DFT results

1. cubic BOs3Pa in #221: r²SCAN magnetic moment 0.00 μB/atom
2. orthorhombic InLaNi2 in #51: r²SCAN magnetic moment 0.00 μB/atom